First-principles data

When GePt$_4$Si$_3$Ta$_4$ in Cm is calculated with DFT-PBEsol, the polycrystalline longitudinal sound velocity is 4.693 km/s, the shear sound speed (polycrystalline) is 2.412 km/s and the elastic-constant Debye temperature T$_D$ is 323.5 K. We ran DFT (r2SCAN) on LaPtNi4 in Cmmm and found that its polycrystalline longitudinal sound velocity is 4.852 km/s, its shear sound speed (polycrystalline) is 2.550 km/s and its elastic-constant Debye temperature T$_D$ is 345.1 K. We ran DFT-PBEsol on AlGaPSb in Pm and found that its polycrystalline longitudinal sound velocity is 5.116 km/s, its shear sound speed (polycrystalline) is 2.868 km/s and its elastic-constant Debye temperature T$_D$ is 328.5 K. We ran PET-OMAD-S (machine-learned potential) on Al$_2$GaIn$_5$N$_4$P$_4$ in Pm and found that its polycrystalline longitudinal sound velocity is 5.498 km/s, its shear sound speed (polycrystalline) is 2.888 km/s and its elastic-constant Debye temperature T$_D$ is 365.2 K. We ran DFT-PBEsol on Cr$_3$Fe in R$\bar{3}$m and found that its polycrystalline longitudinal sound velocity is 7.322 km/s, its shear sound speed (polycrystalline) is 3.924 km/s and its elastic-constant Debye temperature T$_D$ is 586.8 K. When cubic inverse perovskite Ca$_3$GeO is calculated with DFT (LDA), the polycrystalline longitudinal sound velocity is 6.447 km/s, the shear sound speed (polycrystalline) is 4.026 km/s and the elastic-constant Debye temperature T$_D$ is 490.2 K. We ran HSEsol+SOC on radium telluride (RaTe) in Fm$\bar{3}$m and found that its polycrystalline longitudinal sound velocity is 2.879 km/s, its shear sound speed (polycrystalline) is 1.611 km/s and its elastic-constant Debye temperature T$_D$ is 149.3 K. We ran DFT-PBEsol on Li4Sr2AsPH2 in Amm2 and found that its polycrystalline longitudinal sound velocity is 5.150 km/s, its shear sound speed (polycrystalline) is 3.179 km/s and its elastic-constant Debye temperature T$_D$ is 411.9 K. We ran DFT-PBEsol on BCoNi$_2$ in Cmcm and found that its polycrystalline longitudinal sound velocity is 6.443 km/s, its shear sound speed (polycrystalline) is 3.069 km/s and its elastic-constant Debye temperature T$_D$ is 492.8 K. We ran DFT-PBEsol on Pd4CuNiIn6 in I4/mmm and found that its polycrystalline longitudinal sound velocity is 4.137 km/s, its shear sound speed (polycrystalline) is 1.811 km/s and its elastic-constant Debye temperature T$_D$ is 238.6 K. When HfIrCoIn in Imm2 is calculated with DFT (r2SCAN), the polycrystalline longitudinal sound velocity is 4.524 km/s, the shear sound speed (polycrystalline) is 2.363 km/s and the elastic-constant Debye temperature T$_D$ is 310.6 K. We ran PET-OMAD-S+D3(BJ) (machine-learned potential) on Al$_3$Ga$_2$InP$_4$Sb$_2$ in P1 and found that its polycrystalline longitudinal sound velocity is 5.235 km/s, its shear sound speed (polycrystalline) is 2.855 km/s and its elastic-constant Debye temperature T$_D$ is 334.0 K. When carbon (C) in Fd$\bar{3}$m is calculated with DFT (LDA), the polycrystalline longitudinal sound velocity is 18.15 km/s, the shear sound speed (polycrystalline) is 12.24 km/s and the elastic-constant Debye temperature T$_D$ is 2250 K. As measured, it has a longitudinal speed of sound of 18240 m/s, or 18.24 km/s (diamond), a transverse speed of sound of 12.304 km/s (cubic, 0 K) and a Debye temperature of 1840 K (diamond, calorimetric, specific heat). When half-Heusler BiLiMg is calculated with DFT (r2SCAN), the polycrystalline longitudinal sound velocity is 3.666 km/s, the shear sound speed (polycrystalline) is 2.227 km/s and the elastic-constant Debye temperature T$_D$ is 247.1 K. When Ga$_2$GeSnY$_3$ in Cm is calculated with DFT-PBEsol, the polycrystalline longitudinal sound velocity is 4.652 km/s, the shear sound speed (polycrystalline) is 2.648 km/s and the elastic-constant Debye temperature T$_D$ is 309.8 K. We ran PET-OMat-S (machine-learned potential) on TiMnRhGe in F-43m and found that its polycrystalline longitudinal sound velocity is 6.168 km/s, its shear sound speed (polycrystalline) is 3.456 km/s and its elastic-constant Debye temperature T$_D$ is 482.3 K. We ran SevenNet-0 (machine-learned potential) on B1 barium oxide and found that its polycrystalline longitudinal sound velocity is 4.378 km/s, its shear sound speed (polycrystalline) is 2.328 km/s and its elastic-constant Debye temperature T$_D$ is 276.3 K. When it is measured, the longitudinal speed of sound is 4.489 km/s (rock salt, 280 K, adiabatic, Hill average of single-crystal constants, ultrasonic pulse), the transverse speed of sound is 2.436 km/s (rock salt, single crystal, 298 K, Hill average from single-crystal constants, ultrasonic pulse) and the Debye temperature is 291.6 K (rock salt, 298 K, from elastic constants, Hill average of single-crystal constants). We ran DFT (r2SCAN) on half-Heusler GePtTi in F$\bar{4}$3m and found that its polycrystalline longitudinal sound velocity is 5.079 km/s, its shear sound speed (polycrystalline) is 2.600 km/s and its elastic-constant Debye temperature T$_D$ is 333.8 K. We ran DFT-PBEsol on Al$_2$Ba$_3$GaIr$_3$Sr$_3$ in Cm and found that its polycrystalline longitudinal sound velocity is 2.450 km/s, its shear sound speed (polycrystalline) is 1.140 km/s and its elastic-constant Debye temperature T$_D$ is 118.5 K. When Cl$_3$Cu$_4$I in P$\bar{4}$3m is calculated with GFN1-xTB (tight binding), the polycrystalline longitudinal sound velocity is 4.146 km/s, the shear sound speed (polycrystalline) is 1.787 km/s and the elastic-constant Debye temperature T$_D$ is 211.7 K. We ran DFT-PBEsol on cubic SrTiO3 in Pm-3m and found that its polycrystalline longitudinal sound velocity is 8.149 km/s, its shear sound speed (polycrystalline) is 4.774 km/s and its elastic-constant Debye temperature T$_D$ is 692.3 K. When it is measured, the longitudinal speed of sound is 8.03 km/s (perovskite, isotropic aggregate value), the transverse speed of sound is 4.77 km/s (perovskite, isotropic aggregate value) and the Debye temperature is 689.6 K (perovskite, 298 K, from elastic constants, from room-temperature elastic constants). When MgGa5O8 in F-43m is calculated with SevenNet-0 (machine-learned potential), the polycrystalline longitudinal sound velocity is 6.521 km/s, the shear sound speed (polycrystalline) is 3.221 km/s and the elastic-constant Debye temperature T$_D$ is 484.1 K. We ran DFT-PBEsol on Co$_2$Ni$_4$Pt$_3$ in C2/m and found that its polycrystalline longitudinal sound velocity is 5.216 km/s, its shear sound speed (polycrystalline) is 2.741 km/s and its elastic-constant Debye temperature T$_D$ is 397.5 K. We ran HISS on Fr$_3$LuS$_6$Y$_2$ in C2/m and found that its polycrystalline longitudinal sound velocity is 3.854 km/s, its shear sound speed (polycrystalline) is 2.233 km/s and its elastic-constant Debye temperature T$_D$ is 239.6 K.